Calculated properties

At the r²SCAN+rVV10 level, a bilayer of GaSe-type GaInS2 (S-In-Ga-S from the bottom) on SnS2 in AbC AccA stacking (sites lettered from the bottom, anions in capitals, strained to a common lattice) (remark: not checked against measurements) shows a valence band edge vs. the vacuum level above the top surface (at 0.28 of the way along Γ→K) of -6.324 eV, a layer-resolved VBM weight (layer 1, numbered bottom to top) of 15 %, a layer-resolved VBM weight (layer 2, numbered bottom to top) of 85 %, an EC(M) − E_vac,top of -4.769 eV, a layer 1 contribution to the CBM (layers counted from the bottom) of 97 % and a layer 2 contribution to the CBM (layers counted from the bottom) of 3 %. According to HSE06 on r²SCAN+rVV10 geometries, an SnS-type monolayer of SiTe (relaxed from a polar start) (remark: not checked against measurements; another form is lower than the polar one) has a valence band edge with respect to the vacuum above, at 0.74 of the distance from Γ to X of -3.833 eV and a conduction band minimum relative to the vacuum above (at 0.75 of the way from Γ to X) of -3.200 eV. According to DFT (LDA), a bilayer of GaSe-type GaInS2 (S-Ga-In-S from the bottom) on ZrS2 in AbC AccA stacking (stacking notation starts at the bottom, capitals mark anions, common in-plane lattice imposed on the layers) (remark: not checked against measurements) has a valence-band maximum (VBM) vs. vacuum above the slab of -6.656 eV and an E_CBM − E_vac (top side) of -5.916 eV. According to DFT (PBEsol), an NbOI2-type monolayer of NbOBr2 (at +2% strain along the halogen-bridged axis with the other axis held, relaxed from a polar start) (remark: not checked against measurements) has a valence-band maximum (VBM) vs. vacuum above the slab of -5.597 eV and an E_CBM − E_vac (top side) of -4.867 eV. According to rev-vdW-DF2, a bilayer of GaSe-type Ga2SSe (S-Ga-Ga-Se from the bottom) on H-MoTe2 in AbA BaaB stacking (sites lettered from the bottom, anions in capitals, strained to a common lattice) (remark: not checked against measurements) has a valence-band maximum (VBM) vs. vacuum above the slab of -4.953 eV and an E_CBM − E_vac (top side) of -3.975 eV. According to optB86b-vdW, PtSSe (Se-Pt-S upward) on ZrS₂, AbC BaC stacked heterobilayer (stacking notation starts at the bottom, capitals mark anions, common in-plane lattice imposed on the layers) (remark: not checked against measurements) has a valence-band maximum (VBM) vs. vacuum above the slab of -6.517 eV and an E_CBM − E_vac (top side) of -6.268 eV. At the HSE06 on r²SCAN+rVV10 geometries level, an AbC–BaaB-stacked antiparallel van der Waals heterobilayer of GaSe-type AlSe on ZrS₂ (stacking notation starts at the bottom, capitals mark anions, common in-plane lattice imposed on the layers) (remark: not checked against measurements) shows a valence band edge vs. the vacuum level above the top surface (at 0.28 of the way along Γ→K) of -6.348 eV, a layer-resolved VBM weight (layer 1, numbered bottom to top) of 8 %, a layer-resolved VBM weight (layer 2, numbered bottom to top) of 92 %, an EC(M) − E_vac,top of -5.047 eV, a layer 1 contribution to the CBM (layers counted from the bottom) of 100 % and a layer 2 contribution to the CBM (layers counted from the bottom) of 0.00 %. At the r²SCAN+rVV10 level, a bilayer of HfSSe (S-Hf-Se from the bottom) on HfS2 in AbC AbC stacking (sites lettered from the bottom, anions in capitals, strained to a common lattice) (remark: not checked against measurements) shows a valence-band maximum (VBM) at Γ vs. vacuum above the slab of -6.074 eV, a layer-resolved VBM weight (layer 1, numbered bottom to top) of 0.00 %, a layer-resolved VBM weight (layer 2, numbered bottom to top) of 100 %, an EC(M) − E_vac,top of -5.127 eV, a layer 1 contribution to the CBM (layers counted from the bottom) of 81 % and a layer 2 contribution to the CBM (layers counted from the bottom) of 19 %. At the r²SCAN+rVV10 level, a bilayer of GaSe-type Ga2SSe (Se-Ga-Ga-S from the bottom) on HfS2 in AbC AbbA stacking (stacking notation starts at the bottom, capitals mark anions, common in-plane lattice imposed on the layers) (remark: not checked against measurements) shows a valence band edge vs. the vacuum level above the top surface (at 0.21 of the way along Γ→K) of -6.301 eV, a layer-resolved VBM weight (layer 1, numbered bottom to top) of 10 %, a layer-resolved VBM weight (layer 2, numbered bottom to top) of 90 %, an EC(M) − E_vac,top of -5.273 eV, a layer 1 contribution to the CBM (layers counted from the bottom) of 99 % and a layer 2 contribution to the CBM (layers counted from the bottom) of 1 %. At the r²SCAN+rVV10 level, single-layer SnS-type Ge₂SSe with upper Ge/S and lower Ge/Se atoms (optimized from a polar starting geometry) (remark: not checked against measurements; another form is lower than the polar one) shows a valence band edge with respect to the vacuum above, at 0.76 of the distance from Γ to X of -5.226 eV and an E_CBM at wave vector 0.80 × ΓY w.r.t. the vacuum above the top surface of -3.396 eV. According to optB86b-vdW, a bilayer of HfSSe (S-Hf-Se from the bottom) on HfSSe (Se-Hf-S from the bottom) in AcB CaB stacking (bottom-up stacking notation, uppercase anions) (remark: not checked against measurements) has a valence-band maximum (VBM) vs. vacuum above the slab of -5.857 eV and an E_CBM − E_vac (top side) of -5.212 eV. According to HSE06 on r²SCAN+rVV10 geometries, a SnSSe-GaSe heterobilayer in AbbA BcA stacking with SnSSe uppermost, its S atoms at the interface, Sn in the middle and Se outermost (stacking notation starts at the bottom, capitals mark anions, common in-plane lattice imposed on the layers) (remark: not checked against measurements) has a valence band edge vs. the vacuum level above the top surface (at 0.21 of the way along Γ→K) of -5.996 eV, a layer-resolved VBM weight (layer 1, numbered bottom to top) of 92 %, a layer-resolved VBM weight (layer 2, numbered bottom to top) of 8 %, an EC(M) − E_vac,top of -4.883 eV, a layer 1 contribution to the CBM (layers counted from the bottom) of 2 % and a layer 2 contribution to the CBM (layers counted from the bottom) of 98 %. According to rev-vdW-DF2, a parallel bilayer of GaSe-type AlSe on SnS2 in AbC AbbA stacking (sites lettered from the bottom, anions in capitals, strained to a common lattice) (remark: not checked against measurements) has a valence-band maximum (VBM) vs. vacuum above the slab of -5.995 eV and an E_CBM − E_vac (top side) of -5.352 eV. At the HSE06 on r²SCAN+rVV10 geometries level, a bilayer of PtSSe (S-Pt-Se from the bottom) on PtSe2 in AbC BaC stacking (sites lettered from the bottom, anions in capitals, strained to a common lattice) (remark: not checked against measurements) shows a valence band edge vs. the vacuum level above the top surface (at 0.24 of the way along Γ→K) of -5.267 eV, a layer-resolved VBM weight (layer 1, numbered bottom to top) of 61 %, a layer-resolved VBM weight (layer 2, numbered bottom to top) of 39 %, an EC − E_vac (vacuum above, CBM at k = Γ + 0.50(M − Γ)) of -4.031 eV, a layer 1 contribution to the CBM (layers counted from the bottom) of 25 % and a layer 2 contribution to the CBM (layers counted from the bottom) of 75 %. According to HSE06 on r²SCAN+rVV10 geometries, the AcBbA BcCaB configuration of double-layer In₂S₃ (α-In₂Se₃ structure type, inner cations tetrahedral, outer cations octahedral) (in-plane lattice strained +2% along both axes, site letters run upward, cations lowercase and anions uppercase) (remark: not checked against measurements; a layer's own planes slip at some shifts, so it may keep its form only by symmetry) has a VBM with respect to the top-side vacuum level (at 0.33 of the way from Γ to M) of -7.774 eV, a layer-resolved VBM weight (layer 1, numbered bottom to top) of 100 %, a layer-resolved VBM weight (layer 2, numbered bottom to top) of 0.00 %, a conduction band minimum at Γ relative to the top vacuum level of -6.038 eV, a layer 1 contribution to the CBM (layers counted from the bottom) of 46 % and a layer 2 contribution to the CBM (layers counted from the bottom) of 55 %. According to PBEsol with spin-orbit coupling, NbOI₂-type monolayer NbOI₂ (subjected to +4% biaxial strain, after structural optimization of a polar input geometry) (remark: not checked against measurements) has a valence band maximum relative to the vacuum above (at X) of -5.175 eV and a conduction band minimum at Γ relative to the top vacuum level of -4.215 eV. According to optB86b-vdW, a bilayer of BiTeCl (Te-Bi-Cl from the bottom) on BiTeCl (Cl-Bi-Te from the bottom) in AcB CaB stacking (bottom-up stacking notation, uppercase anions) (remark: not checked against measurements) has a valence-band maximum (VBM) vs. vacuum above the slab of -6.555 eV and an E_CBM − E_vac (top side) of -5.224 eV. At the DFT (LDA) level, a bilayer of MoSiGeN4 (N-Ge-N-Mo-N-Si-N from the bottom) on MoSi2N4 in AbBcBbA CbBaBbC stacking (stacking notation starts at the bottom, capitals mark anions, common in-plane lattice imposed on the layers) (remark: not checked against measurements) shows a valence-band maximum (VBM) vs. vacuum above the slab of -4.921 eV and an E_CBM − E_vac (top side) of -3.921 eV. According to optB86b-vdW, a bilayer of α-In2Se3-type In2Te3 (fourfold side down) on α-In2Se3-type In2Te3 (fourfold side up) in AcBbA CbBaC stacking (bottom-up stacking notation, uppercase anions) (remark: not checked against measurements) has a valence-band maximum (VBM) vs. vacuum above the slab of -5.590 eV and an E_CBM − E_vac (top side) of -5.202 eV. According to rev-vdW-DF2 with spin-orbit coupling, WSe₂, 6 layers, stacking sequence AbA/BcB/CaC/AbA/CaC/BcB (bottom-up stacking notation, uppercase anions) (remark: not checked against measurements) has a valence-band maximum (VBM) at Γ vs. vacuum above the slab of -4.956 eV, a layer-resolved VBM weight (layer 1, numbered bottom to top) of 0.00 %, a layer-resolved VBM weight (layer 2, numbered bottom to top) of 6 %, a layer-resolved VBM weight (layer 3, numbered bottom to top) of 26 %, a layer-resolved VBM weight (layer 4, numbered bottom to top) of 43 % and a layer-resolved VBM weight (layer 5, numbered bottom to top) of 22 %. According to DFT (PBEsol), a CuInP2S6-type monolayer of CuInP2Se6 (at -2% biaxial strain, relaxed from a polar start, dipole pointing up) (remark: not checked against measurements; another form is lower than the polar one) has a valence-band maximum (VBM) vs. vacuum above the slab of -5.171 eV and an E_CBM − E_vac (top side) of -4.139 eV. At the rev-vdW-DF2 level, a bilayer of WSiGeN4 (N-Si-N-W-N-Ge-N from the bottom) on WSi2N4 in AbBcBbA BcCaCcB stacking (stacking notation starts at the bottom, capitals mark anions, common in-plane lattice imposed on the layers) (remark: not checked against measurements) shows a valence-band maximum (VBM) vs. vacuum above the slab of -5.655 eV and an E_CBM − E_vac (top side) of -3.953 eV. According to r²SCAN+rVV10, AbC/AbC-stacked ZrSSe over HfSe₂ (Se, Zr and S planes from the bottom up) (stacking notation starts at the bottom, capitals mark anions, common in-plane lattice imposed on the layers) (remark: not checked against measurements) has a valence-band maximum (VBM) at Γ vs. vacuum above the slab of -5.858 eV, a layer-resolved VBM weight (layer 1, numbered bottom to top) of 99 %, a layer-resolved VBM weight (layer 2, numbered bottom to top) of 1 %, an EC(M) − E_vac,top of -5.139 eV, a layer 1 contribution to the CBM (layers counted from the bottom) of 4 % and a layer 2 contribution to the CBM (layers counted from the bottom) of 96 %. According to HSE06 on r²SCAN+rVV10 geometries, an antiparallel bilayer of CdCl2 in AbC AcB stacking (sites lettered from the bottom, anions in capitals) (remark: not checked against measurements) has a valence-band maximum (VBM) at Γ vs. vacuum above the slab of -8.895 eV, a layer-resolved VBM weight (layer 1, numbered bottom to top) of 40 %, a layer-resolved VBM weight (layer 2, numbered bottom to top) of 60 %, a conduction band minimum at Γ relative to the top vacuum level of -3.676 eV, a layer 1 contribution to the CBM (layers counted from the bottom) of 52 % and a layer 2 contribution to the CBM (layers counted from the bottom) of 48 %.